gaseous Cr(CO)4(NH3), name: amminetetracarbonylchromium | ωB97X-D3(BJ) | maximum bond angle θ(C-Cr-N) 160 deg